DFT results

GaN, P_N-B_Ga associate, charge +1, spin 1/2, about Cs symmetry, nucleus: Ga with 4 N at 1.95 to 2.09 Å, 3.1 Å from the atom with the most spin; r²SCAN on HSE06 geometries (remark: this charge is never the stable one); ⁶⁹Ga nuclear quadrupole coupling eQV_zz/h: 19.2 MHz; N↑ − N↓ in the atom's Voronoi cell: -0.001 electrons